Simulation summary

| formula | symmetry | functional | bulk modulus [GPa] |
|---|---|---|---|
| BaSc2O2 | I4/mmm | MACE-MPA-0 (machine-learned potential) | 33 |